Calculated properties

At the RPBE//rev-vdW-DF2 level, SiH3Cl adsorbed on Ru/Si-terminated CsCl-type RuSi(110) precovered with 3.1 PF3 per nm² (0.97 nm² cell) (remark: the same calculation in rev-vdW-DF2 missed its lab check on clean surfaces; it may split as it lands; an adsorbed state may be short-lived) shows an adsorption energy relative to that on the clean surface (positive = destabilized) of 0.63 eV.

According to RPBE//rev-vdW-DF2, N2O adsorbed on the (111) surface of Ir precovered with 2.5 Me-amd per nm² (1.61 nm² cell, Me-amd: N,N'-dimethylacetamidinate) (remark: the same calculation in rev-vdW-DF2 missed its lab check on clean surfaces; the clean surface's cell may differ in width) has an adsorption energy relative to that on the clean surface (positive = destabilized) of -0.31 eV.

According to r²SCAN+rVV10//rev-vdW-DF2, SiH4 adsorbed on Si-terminated TaSi2(10-12) precovered with 7.9 CH3O per nm² (1.53 nm² cell) (remark: the same calculation in rev-vdW-DF2 missed its lab check on clean surfaces; the surface itself rearranges; the layer rearranges into a lower form than its reference; an adsorbed state may be short-lived; it may split as it lands; the layer has a lower arrangement that the search missed; the search may have missed a lower arrangement of the layer; may include a further rebuilding of the surface; the clean surface was searched harder than the layer; it binds differently on the clean surface) has an adsorption energy relative to that on the clean surface (positive = destabilized) of 0.71 eV.

According to r²SCAN+rVV10//rev-vdW-DF2, Al(CH3)2Cl adsorbed on Al-terminated RuAl(100) precovered with 3.1 (Cp) per nm² (1.61 nm² cell) (remark: the same calculation in rev-vdW-DF2 missed its lab check on clean surfaces; the clean surface's cell may differ in width; it binds differently on the clean surface) has an adsorption energy relative to that on the clean surface (positive = destabilized) of 0.95 eV.

At the r²SCAN+rVV10//rev-vdW-DF2 level, Co(CH3N(CH2)CH2CH2N(CH3)CH3) adsorbed on Al/Co-terminated CoAl(110) precovered with 2.2 I per nm² (cell cross-section 0.91 nm^2) (remark: the same calculation in rev-vdW-DF2 missed its lab check on clean surfaces; the energy of spin polarization is rev-vdW-DF2's; the slab's lower magnetic state isn't used) shows an adsorption energy relative to that on the clean surface (positive = destabilized) of -0.06 eV.

At the rev-vdW-DF2 level, CH3CH2I adsorbed on Mo(110) precovered with 1.1 PhMe per nm² (cell cross-section 1.75 nm^2) (remark: this method missed its lab check on clean surfaces; the clean surface's cell may differ in width) shows an adsorption energy relative to that on the clean surface (positive = destabilized) of 0.10 eV.

At the r²SCAN+rVV10//rev-vdW-DF2 level, Ni(CH2CHCH2)2 adsorbed on Ni/Si-terminated NiSi(111) precovered with 1.7 CH2CHCH2 per nm² (1.16 nm² cell) (remark: the same calculation in rev-vdW-DF2 missed its lab check on clean surfaces; the layer rearranges into a higher form than its reference, and a lower one may exist; it binds differently on the clean surface) shows an adsorption energy relative to that on the clean surface (positive = destabilized) of 1.19 eV.

According to optB88-vdW//rev-vdW-DF2, SiH2I2/RhSi(011) (MnP-type, b < a < c setting, Si-terminated) with 12.6 Si/nm² preadsorbed (cell cross-section 1.58 nm^2) (remark: the same calculation in rev-vdW-DF2 missed its lab check on clean surfaces; an adsorbed state may be short-lived; it may split as it lands; the search may have missed a lower arrangement of the layer; it binds differently on the clean surface) has an adsorption energy relative to that on the clean surface (positive = destabilized) of 0.08 eV.

According to rev-vdW-DF2, BH3 adsorbed on Ru(0001) precovered with 3.1 Me-amd per nm² (1.59 nm² cell, Me-amd: N,N'-dimethylacetamidinate) (remark: this method missed its lab check on clean surfaces; the clean surface's cell may differ in width) has an adsorption energy relative to that on the clean surface (positive = destabilized) of 0.35 eV.

According to rev-vdW-DF2, Sc(MeCp)3 adsorbed on Al/Sc-terminated Al3Sc(111) precovered with 6.9 CH3 per nm² (cell cross-section 2.03 nm^2) (remark: this method missed its lab check on clean surfaces; it binds differently on the clean surface) has an adsorption energy relative to that on the clean surface (positive = destabilized) of 1.05 eV.

At the RPBE//rev-vdW-DF2 level, CH3OH adsorbed on Rh(211) precovered with 1.7 (Cp) per nm² (1.78 nm² cell) (remark: the same calculation in rev-vdW-DF2 missed its lab check on clean surfaces; the search may have missed a lower arrangement of the layer; the clean surface's cell may differ in width) shows an adsorption energy relative to that on the clean surface (positive = destabilized) of 0.25 eV.

According to optB88-vdW//rev-vdW-DF2, MoCl5 on Si-terminated Mo3Si(110) with 7.4 Cl atoms per nm² preadsorbed (cell cross-section 1.35 nm^2) (remark: the same calculation in rev-vdW-DF2 missed its lab check on clean surfaces; the layer rearranges into a higher form than its reference, and a lower one may exist; it may split as it lands; it binds differently on the clean surface) has an adsorption energy relative to that on the clean surface (positive = destabilized) of 2.64 eV.